Simulation summary

Ga7SbSe20 [Cm], gap: HSE06, wavelength: 589, thickness: 500 by an independent-particle absorption spectrum (r2SCAN, shifted to HSE06's gap) → calculated absorption onset relative to the band gap 0.27 eV, refractive index n (λ = 589 nm) 4.29, birefringence Δn at 589 nm 1.737
chalcopyrite MgSiP2, gap: HSE06, wavelength: 589, thickness: 500 by an independent-particle absorption spectrum (r2SCAN, shifted to HSE06's gap) → calculated absorption onset relative to the band gap 0.84 eV, refractive index n (λ = 589 nm) 3.01, birefringence Δn at 589 nm 0.050
delafossite CuInO2, gap: HSE06, wavelength: 589, thickness: 500 by an independent-particle absorption spectrum (r2SCAN, shifted to HSE06's gap) → calculated absorption onset relative to the band gap 1.40 eV, refractive index n (λ = 589 nm) 2.15, birefringence Δn at 589 nm 0.195
zircon-type ScVO4 [I41/amd], gap: G0W0, wavelength: 589, thickness: 500 by an independent-particle absorption spectrum (r2SCAN, shifted to G0W0's gap) → calculated absorption onset relative to the band gap 0.49 eV, refractive index n (λ = 589 nm) 2.16, birefringence Δn at 589 nm 0.169